- TlAuF4 in P3_1: r2SCAN meta-GGA heat of formation -1.54 eV atom⁻¹
- PbPtF6 in R-3m: r²SCAN+rVV10 heat of formation -2.01 eV atom⁻¹
- Rb2CuNiCl6 in Cmmm: r²SCAN+rVV10 heat of formation -1.51 eV atom⁻¹
- KMnO2 in Pmn2_1: PBE0 heat of formation -1.81 eV atom⁻¹